DFT results

Formula & Symmetry & Case & Functional & Remark & Result \\
\hline
orthorhombic beryllium silicon nitride & - & point defect Be$_{\mathrm{Si}}$ & r2SCAN with HSE06 band edges & - & double acceptor level (2−/−) above E$_v$ 2.19 eV; double acceptor level (2−/−) below E$_c$ 4.31 eV \\
zinc-blende GaAs & F-43m & Be on Ga's site next to S on As's site & HSE06 & shallow levels aren't counted & most favorable charge state for all E$_F$ from VBM to CBM 0 e \\
AgVS$_2$O$_8$ (10$\bar{1}$1) & R$\bar{3}$ & terminated by a half layer of VO$_2$ over O & r2SCAN+U & - & outward relaxation of surface V atoms relative to the slab center -0.88 Å \\
4H-carborundum & - & V$_{\mathrm{Si}}$-V$_{\mathrm{Si}}$ & HSE06 & v_Si–v_Si(-2) can rearrange into a lower defect; another spin is within 0.1 eV & magnetic moment (q = -2) 6 μ_B \\
Fe$_4$ZrP$_2$ (100) & P4$_2$/mnm & terminated by P over Fe & r²SCAN & - & surface energy per unit area 2.0 J m⁻² \\
ordered Mg$_{0.25}$Zn$_{0.75}$Se & P$\bar{4}$3m & point defect N$_{\mathrm{Se}}$ & r2SCAN with HSE06 band edges & further charges may be stable & luminescence band width at 300 K for capture of an electron by the defect with charge 0 0.47 eV \\
InMg$_2$AgTe$_4$ & I$\bar{4}$2m & excess electron self-trapped as a small polaron & r2SCAN+rVV10 & no self-trapped carrier was found & self-trapping energy 0.00 eV \\
zinc-blende SiGe & F-43m & Ga on Si's site next to interstitial H, an ordered alloy & HSE06 & - & binding energy of the complex (isolated defects minus complex) for Fermi energy at the valence band edge 0.77 eV; binding energy of the complex (isolated defects minus complex) for Fermi energy at mid-gap 0.66 eV; binding energy of the complex (isolated defects minus complex) for Fermi energy at the conduction band edge -0.34 eV; binding energy of the complex (isolated defects minus complex) for neutral defects 1.57 eV \\